First-principles data

compound  space group  case  theory  remark  result
ScTaO4 (scandium tantalum oxide)  Cmmm  -  GGA-PBEsol  -  heat of formation -3.2 eV atom⁻¹
intermetallic Li2CdIn  F-43m  -  GGA-PBEsol  -  heat of formation -0.3 eV atom⁻¹
CsRbSn2O3 (cesium rubidium tin oxide)  R-3m  -2.4% biaxial strain in the (10-10) plane, other dimensions held  GGA-PBEsol  without LO-TO splitting  highest phonon wavenumber at q = 0 (without LO–TO splitting) 690 cm^-1
PbMg3TeSSe2  Cm  -  MACE-MPA-0 (machine-learned potential)  without LO-TO splitting  highest phonon wavenumber at q = 0 (without LO–TO splitting) 281 cm^-1
Cd2Pd3Si  R-3m  -  r²SCAN  -  electronic density of states near the Fermi level (within about 0.4 eV) 0.270 states/eV per atom; maximum phonon frequency at Γ (simulation cell) 407.6 cm^-1
Sr2ZnCd3Ge2Si2  C2  -  SG4  -  electronic density of states near the Fermi level (within about 0.2 eV) 0.297 states/eV per atom
La2SnSe (lanthanum tin selenide)  P4/mmm  -  GGA-PBEsol  -  C13 15.09 GPa; C33 154.5 GPa; C44 20.64 GPa; Poisson's ratio (Hill) 0.277; polycrystalline longitudinal sound velocity 3.983 km/s; v_t (polycrystal) 2.214 km/s
Hg2SeTe  Pmmn  -  HSE  -  calculated E_gap 0.0 eV
intermetallic AuAg4  Immm  -  GGA-PBEsol  -  frequency of the lowest Γ-point optical mode (negative values denote imaginary frequencies) 55.86 cm^-1
MgBeHg2S4 (magnesium beryllium mercury sulfide)  I-42m  -  PET-OMAD-S (machine-learned potential)  -  C44 31.81 GPa; Poisson's ratio (Hill) 0.345; polycrystalline longitudinal sound velocity 4.145 km/s; v_t (polycrystal) 2.019 km/s; Debye temperature (elastic) 243.9 K
CsRbTe2 (cesium rubidium telluride)  Pmc2_1  +2% biaxial strain in the (001) plane, other dimensions held  HSE  -  calculated direct band gap 1.892 eV
intermetallic LuCuGa  P6_3/mmc  -  GGA-PBEsol  -  frequency of the lowest Γ-point optical mode (negative values denote imaginary frequencies) 65.39 cm^-1
In2GaNAs2  P3m1  -  N12  -  electronic density of states near the Fermi level (within about 0.2 eV) 0.099 states/eV per atom
intermetallic MgPdZn2  P4/mmm  -  HSE  -  electronic density of states near the Fermi level (within about 0.2 eV) 0.251 states/eV per atom; avg. Fermi velocity v_F 12.31 10⁵ m/s
CuNi2AuN (copper nickel gold nitride)  P4/mmm  -  r2SCAN+rVV10  -  electronic density of states near the Fermi level (within about 0.2 eV) 0.476 states/eV per atom
LaY3Pd4O10 (lanthanum yttrium palladium oxide)  Pm  -  GGA-PBEsol  -  total (electronic + ionic) dielectric constant 19